Computed values

Calculations on lanthanum substituting for niobium in ferroelectric LiNbO3 (space group R3c, no. 161) (site fraction 1/8) with mBEEF yield a total spin moment per cell of 2 μ_B and a largest atomic spin magnetic moment of 0.546 μ_B.

Calculations on arsenic substituting for oxygen (site 4 of 4) in Ba2VO4 (space group P21/c, no. 14) (site fraction 1/16) with r2SCAN+D3(BJ)-ATM yield a total spin moment per cell of 3 μ_B and a largest atomic spin magnetic moment of 0.738 μ_B.

With r2SCAN, we obtain for Pd substituting for Cu in delafossite CuGaO2 (space group R-3m) (14.3% Pd) (remark: doubtful: the moment doesn't fit the electron count, so bands are partly filled on this k-mesh) a total spin moment per cell of 0.852 μ_B and a largest atomic spin magnetic moment of 0.307 μ_B.

With PBEsol, we obtain for lead substituting for molybdenum in scheelite-type BaMoO4 (space group I41/a, no. 88) (site fraction 1/4) a total spin moment per cell of 2 μ_B and a largest atomic spin magnetic moment of 0.356 μ_B.

Calculations on H substituting for O (2-fold site) in In2Ti2O7 (space group C2/m) (1 in 21) with PBEsol (remark: doubtful: the moment doesn't fit the electron count, so bands are partly filled on this k-mesh) yield a total spin moment per cell of 0.842 μ_B and a largest atomic spin magnetic moment of 0.244 μ_B.

With PBEsol, we obtain for germanium substituting for oxygen in scheelite LuVO4 (site fraction 1/16) a total spin moment per cell of 2 μ_B.

With r2SCAN, we obtain for Al substituting for Zn in Gd2ZnO4 (space group C2/m) (1 in 4) a total spin moment per cell of 57 μ_B and a largest atomic spin magnetic moment of 6.923 μ_B.

With PBEsol, we obtain for the neutral gallium vacancy (site 5 of 6) in Ga6Al2AsSb7 (space group P3m1, no. 156) (supercell of 48 atoms) (remark: doubtful: the moment doesn't fit the electron count, so bands are partly filled on this k-mesh) a total spin moment per cell of 0.711 μ_B and a largest atomic spin magnetic moment of 0.143 μ_B.

With LDA, we obtain for silicon substituting for phosphorus (site 3 of 5) in In5GaP5Sb (space group Pmm2, no. 25) (site fraction 1/20) (remark: doubtful) a total spin moment per cell of 0.000 μ_B and a largest atomic spin magnetic moment of 0.000 μ_B.

With LDA, we obtain for a neutral F interstitial in Ag5InF8 (space group I-4) (28-atom cell) (remark: doubtful) a total spin moment per cell of 0.000 μ_B and a largest atomic spin magnetic moment of 0.000 μ_B.

Calculations on a neutral chlorine-on-sulfur antisite defect in K2SCl6 (space group Fm-3m, no. 225) (supercell of 36 atoms) with PBEsol+SOC (remark: doubtful: the moment doesn't fit the electron count, so bands are partly filled on this k-mesh) yield a total spin moment per cell of 0.748 μ_B, a largest atomic spin magnetic moment of 0.215 μ_B and a max. abs. orbital moment on a single atom of 0.000 μ_B.

With BEEF-vdW, we obtain for iridium substituting for nickel in ilmenite NiTiO3 (site fraction 1/8) a total spin moment per cell of 13 μ_B and a largest atomic spin magnetic moment of 1.481 μ_B.

With r2SCAN, we obtain for cadmium substituting for titanium in Sn2TiO4 (space group P42/mbc, no. 135) (site fraction 1/4) (remark: doubtful: the moment doesn't fit the electron count, so bands are partly filled on this k-mesh) a total spin moment per cell of 1 μ_B and a largest atomic spin magnetic moment of 0.080 μ_B.

Calculations on selenium substituting for phosphorus in KZnP (space group P63/mmc, no. 194) (site fraction 1/8) with r2SCAN (remark: doubtful) yield a total spin moment per cell of 0.444 μ_B and a largest atomic spin magnetic moment of 0.026 μ_B.

With TASK, we obtain for the neutral hydrogen vacancy in InHS (space group P-1, no. 2) (supercell of 24 atoms) a total spin moment per cell of 1 μ_B.

With r2SCAN, we obtain for Y substituting for Bi in rhombohedral BiFeO3 (space group R3c) (1 in 8) a total spin moment per cell of 0.000 μ_B and a largest atomic spin magnetic moment of 3.904 μ_B.